Calculated properties

diamond cubic silicon (Fd3̄m, no. 227)
functional: r2SCAN
bulk modulus B_0: 97 GPa
observed: bulk modulus 98.8 GPa (diamond)

Nd₆Zn₅ (Immm, no. 71)
functional: r2SCAN+rVV10
bulk modulus B_0: 49 GPa

MnTiO4 (P21212)
functional: r2SCAN+U
bulk modulus B_0: 227 GPa

Sc4ZrC4 (I4/m)
functional: r2SCAN
bulk modulus B_0: 125 GPa

MgCr5S8 (I-4m2)
functional: r2SCAN
bulk modulus B_0: 86 GPa

Rh3PdIn4 (I4/mmm)
functional: r2SCAN
bulk modulus B_0: 162 GPa

Cs₃WAsSe₃ (Pnma, no. 62)
functional: r2SCAN
bulk modulus B_0: 14 GPa

CsHf₈Nb₈Si₁₆Sb₉Te₇ (Cm, no. 8)
functional: r2SCAN+rVV10
bulk modulus B_0: 45 GPa